Calculated properties

r²SCAN+rVV10 predicts that the etch step Cl2(g) → Cl (held as an anion, near the surface but with no covalent bond to it) + Cl (on 3 Mo) (Cl2 breaking its Cl-Cl bond) on monolayer MoS2, with one top S in 16 missing (cell area 1.40 nm²) (remark: not checked against measurements) has a reaction energy (from the separated reactants to the product) of -2.43 eV. harmonic transition-state theory on optB88-vdW//rev-vdW-DF2 gives the surface reaction Al(CH3)3F_ads → Al(CH3)3_ads + F_ads on single-crystal Mo(321) (remark: the same calculation in rev-vdW-DF2 missed its lab check on barriers; a bond is so stretched that an adsorbate may be little more than its pieces; only an estimate, as no saddle converged) a log10 of the forward rate constant in s⁻¹ (200 °C) of 9.5, a log10 of the forward rate constant in s⁻¹ (300 °C) of 10.2 and a log10 of the forward rate constant in s⁻¹ (400 °C) of 10.7. B2GP-PLYP-D3(BJ)//ωB97X-D3(BJ) predicts that the gas-phase dissociative electron attachment e⁻ + HfCl3(dmp) → HfCl3 + dmp⁻ (dmp: 3-dimethylaminopropyl) (remark: not checked against measurements) has a thermochemical threshold energy at 0 K of 4.34 eV. rev-vdW-DF2 predicts that the GaN(10-10)-supported Ni_4 cluster (bare support) (lowest-energy isomer identified, without surface reaction) (remark: the same calculation in r2SCAN+rVV10 missed its lab check) has a binding energy per atom against isolated adatoms (positive if bound) of 0.66 eV, an energy to detach one atom as an isolated adatom of 0.82 eV, an energy per atom relative to the bulk metal of 1.19 eV and an energy to split into adsorbed clusters of 2 and 2 atoms of 0.74 eV. RPBE gives the [001] asymmetric tilt Σ5 (430)/(100) GB of fcc-Al (remark: the same calculation in r2SCAN missed its lab check) a grain boundary energy of 0.509 J/m². GGA-PBEsol gives the band of the N-H stretch of NH bonded to two Si (one mode per cell) at the reacting site after the step N-H* + MoCl5 → N-MoCl4* + HCl on β-Si3N4(0001) with 6.0 NH2/nm² and 6.0 NH/nm² (1.5 nm² surface cell) (remark: not checked against measurements; the product may have lower forms) an infrared intensity (per cell, field normal to the surface) of 24 km/mol. r²SCAN+rVV10//rev-vdW-DF2 gives the reaction Ru(CH2CHCHCH2)(PhEt)* → Ru(CH2CHCHCH2)* + PhEt* on Ru(10-15) (PhEt: ethylbenzene) (remark: the same calculation in rev-vdW-DF2 missed its lab check; the path may rise further; only an estimate, as no saddle converged) an activation barrier from the adsorbed reactant of 0.12 eV and an energy of the transition state relative to the gas-phase reactant of -4.96 eV. CCSD(T)//ωB97X-D3(BJ) gives the gas-phase dissociative ionization e⁻ + c-C4H6F2 → C4H5F2 (SMILES FC1(F)[CH]CC1) + H⁺ + 2 e⁻ (parent molecule: 1,1-difluorocyclobutane) a thermochemical threshold energy at 0 K of 17.92 eV. ωB97M-V//ωB97X-D3(BJ) gives bond cleavage in isolated Fe(NO)2⁻ giving Fe(NO)⁻ + NO (remark: not checked against measurements; spin-contaminated; a species has a lower electronic state than the one used; the ion may have a lower form) a dissociation energy at 0 K of 1.93 eV. r²SCAN+rVV10 gives polar o-HfO2 with 3.12% of the cations replaced by Sr and 1.56% of the O sites left vacant as compensation (film constrained in plane to the (001) net of the polar phase, biaxially strained by -2%, own lowest-energy orientation, alloy modeled by one Hf31SrO63 SQS) an effective coordination number of Sr of 6.2, a mean bond length of Sr of 2.434 Å, an effective coordination number of Hf of 6.6, a mean bond length of Hf of 2.126 Å, an effective coordination number of O of 3.4 and a mean bond length of O of 2.127 Å. r²SCAN gives Ti_Rh at the Σ5 (310)[001] STGB of CsCl-type RhAl (on a Rh site at a distance of 1.3 Å from the grain boundary plane, 1 solute atom per 0.84 nm² of boundary) (remark: not checked against measurements) a segregation energy from a substitutional site in bulk RhAl (negative if bound) of -1.35 eV. HSE predicts that the complex formed by an oxygen interstitial and a phosphorus-for-silicon substitution in 4H-SiC (space group No. 186) (most stable configuration of each charge state) (remark: not checked against measurements) has a relaxation volume (charge +1, Fermi level at the valence band top) of 7.1 Å³, a relaxation volume (charge +1, Fermi level at the conduction band bottom) of 7.5 Å³, a slope of the formation energy with tensile biaxial strain in the (001) plane (charge +1, Fermi level at the valence band top) of -19 meV/%, a slope of the formation energy with tensile strain under uniaxial stress along [100] (charge +1, Fermi level at the valence band top, minimum over orientations) of -30 meV/% and a slope of the formation energy with tensile strain under uniaxial stress along [100] (charge +1, Fermi level at the valence band top, maximum over orientations) of 24 meV/%. r²SCAN predicts that a vanadium vacancy defect in VSi2 (space group No. 180) has a relaxation volume (162-site supercell) of -2.0 Å³. RPBE//rev-vdW-DF2 gives the HCl(a) → Cl(a) + H(a) step on a hexagonal MoSi2(10-11) slab terminated by Si (remark: not checked against measurements) a reaction energy (each species adsorbed separately) of -1.17 eV. r²SCAN ΔSCF on r²SCAN+rVV10 geometries predicts that a surface O atom (bonded to Si, and to Ru of the adsorbate; 0.3 Å below the adsorbate-free surface's top heavy atom) beside the adsorbed product of the step O-H* + Ru(EtCp)(dmpd) → O-Ru(dmpd)* + EtCpH (dmpd = 2,4-dimethylpentadienyl) on α-cristobalite SiO2(101) with 4.9 single silanols per nm² (coverage 0.61 per nm²) (remark: its lab check passed, but had no case like this; the product may have lower forms) has a core-level O 1s binding energy (from the vacuum level of the adsorbate-free surface, calibrated to one measured line) of 535.71 eV, a core-level O 1s binding-energy shift (relative to the substrate's own line) of -2.26 eV, an initial-state part of the O 1s shift (relative to the substrate's own line) of -1.32 eV and a final-state (screening) part of the O 1s shift (relative to the substrate's own line) of -0.94 eV. HSE gives near-interfacial H_i defect in an a-HfO2/a-InGaZn4O7 stack (d = 0.5 Å from interface 2 into a-InGaZn4O7, bonding: 1 O (q = +1), 2 Zn (q = -1)) (remark: one site in one model; one charge is only metastable; the glass itself may hold the carrier; its depth differs with its charge; this method missed its lab check) a transition level above valence band of amorphous InGaZn4O7 (+1/-1) of 3.32 eV, a transition level below conduction band of amorphous InGaZn4O7 (+1/-1) of -0.84 eV, a transition level above valence band of amorphous HfO2 (+1/-1) of 3.34 eV and a transition level below conduction band of amorphous HfO2 (+1/-1) of 2.22 eV.